Within r²SCAN+rVV10 with HSE06 band edges, tin selenide (100) (Pnma) covered by cesium fluoride (110) is found to have a valence band offset ΔE_v (positive if lower in the substrate) of -3.67 eV and a conduction band offset ΔE_c (positive if lower in the substrate) of 2.69 eV.
Within r²SCAN+rVV10 with HSE06 band edges, aluminum phosphide (110) covered by copper(I) chloride (110) is found to have a valence band offset ΔE_v (positive if lower in the substrate) of 0.0124 eV and a conduction band offset ΔE_c (positive if lower in the substrate) of 0.111 eV.
lithium cyanamide (101) covered by sodium phosphide (101̄0) was studied in r²SCAN+rVV10 with HSE06 band edges, where its valence band offset ΔE_v (positive if lower in the substrate) equals 2.12 eV and its conduction band offset ΔE_c (positive if lower in the substrate) equals -1.64 eV.
bismuth oxyselenide (103) covered by cubic zinc sulfide (110) was studied in r²SCAN+rVV10 with HSE06 band edges, where its valence band offset ΔE_v (positive if lower in the substrate) equals -0.555 eV and its conduction band offset ΔE_c (positive if lower in the substrate) equals 1.90 eV.
gadolinium aluminate (001) covered by sodium magnesium fluoride (001) was studied in r²SCAN+rVV10 with HSE06 band edges (remark: 4f levels left out), where its valence band offset ΔE_v (positive if lower in the substrate) equals -3.32 eV and its conduction band offset ΔE_c (positive if lower in the substrate) equals -0.550 eV.
copper aluminum ditelluride (001) covered by molybdenum trioxide (100) was studied in r²SCAN+rVV10 with HSE06 band edges, where its valence band offset ΔE_v (positive if lower in the substrate) equals -2.14 eV and its conduction band offset ΔE_c (positive if lower in the substrate) equals -1.05 eV.
Within r²SCAN+rVV10 with HSE06 band edges, Pna21 ZnGeN2(100) on Pmc21 AlInN2(010) [wurtzite (10-10)] is found to have a valence band offset ΔE_v (positive if lower in the substrate) of -0.00672 eV and a conduction band offset ΔE_c (positive if lower in the substrate) of 0.743 eV.
gallium phosphate (101̄0) covered by tin dioxide (101) was studied in r²SCAN+rVV10 with HSE06 band edges, where its valence band offset ΔE_v (positive if lower in the substrate) equals 2.78 eV and its conduction band offset ΔE_c (positive if lower in the substrate) equals -1.08 eV.
V₂MoO₈(010) covered by titanium dioxide (112) (I4₁/amd) was studied in r²SCAN+rVV10 with HSE06 band edges, where its valence band offset ΔE_v (positive if lower in the substrate) equals -0.512 eV and its conduction band offset ΔE_c (positive if lower in the substrate) equals 1.13 eV.
osmium diantimonide (110) covered by zinc fluoride (100) was studied in r²SCAN+rVV10 with HSE06 band edges, where its valence band offset ΔE_v (positive if lower in the substrate) equals -3.58 eV and its conduction band offset ΔE_c (positive if lower in the substrate) equals 1.69 eV.
silicon(110) covered by beryllium telluride (110), coincidence cell 3 was studied in r²SCAN+rVV10 with HSE06 band edges, where its valence band offset ΔE_v (positive if lower in the substrate) equals -0.315 eV and its conduction band offset ΔE_c (positive if lower in the substrate) equals 0.953 eV.
Within r²SCAN+rVV10 with HSE06 band edges, Fm-3m NaCl(110) on R3c BiAlO3(11-20) is found to have a valence band offset ΔE_v (positive if lower in the substrate) of -0.381 eV and a conduction band offset ΔE_c (positive if lower in the substrate) of 2.62 eV.